compound	space group	system	method	calculated band gap Eg [eV]
Pt₄RhV₅(110) surface	P4/mmm	3.8 Å thick film	HSE12s	0.00
Ti3CoSi2	Pnnm	-	HSE06	0.00
CuLa₆Se₅(010) surface	C2/m	6.4 Å thick film	HSEsol	0.00
CSi₇	C2/m	-	HSEsol	0.00